Simulation summary

Crystal	Symmetry	Functional	Remark	Result
orthorhombic Pt2Ta	Cmcm, #63	HSE12s	doubtful: it includes the strain energy of another functional's geometry	total energy with respect to the I4/mmm structure -1.50 meV per atom
cubic InCuPt2	Fm-3m, #225	LDA (VWN)	doubtful: it includes the strain energy of another functional's geometry	total energy with respect to the I4/mmm structure 84.86 meV per atom
cubic tricopper silicide	Pm-3m, #221	WC	doubtful: it includes the strain energy of another functional's geometry	total energy with respect to the I4/mmm structure 3.50 meV per atom
In	Cmcm	RPA@r²SCAN	-	total energy with respect to the I4/mmm structure 9.80 meV per atom
orthorhombic Ir3Ru	Cmmm, #65	DFT (LDA)	doubtful: it includes the strain energy of another functional's geometry	total energy with respect to the I4/mmm structure 8.35 meV per atom
orthorhombic Al2PtRh	Pmmm, #47	DFT-PBEsol	-	total energy with respect to the I4/mmm structure 6.27 meV per atom; Hill-averaged Poisson ratio 0.340; aggregate compressional wave velocity V_P 5.377 km s⁻¹; transverse acoustic velocity v_T in polycrystalline form 2.650 km s⁻¹; elastic Debye temperature θ_D 370.0 K
trigonal RuTa2	P-3m1, #164	WC	doubtful: it includes the strain energy of another functional's geometry	total energy with respect to the I4/mmm structure -7.76 meV per atom
CaAl2Si2-type Mg2BaAs2	-	r²SCAN0	doubtful: it includes the strain energy of another functional's geometry	total energy with respect to the I4/mmm structure -34.33 meV per atom